| compound | space group | method | remark | ΔH_mix relative to Pb4SSeTe2 (Pmmm) and Cd4SSeTe2 (Pmmm) [meV atom⁻¹] |
|---|---|---|---|---|
| Cd3PbSSeTe2 | Fmmm | LDA | doubtful: it includes the strain energy of another functional's geometry | -15.01 |
| Cd5Pb3S2Se2Te4 | Fmmm, #69 | PET-OMAD-S (machine-learned potential) | doubtful: the cell and its end members may not have kept one structure | 39.66 |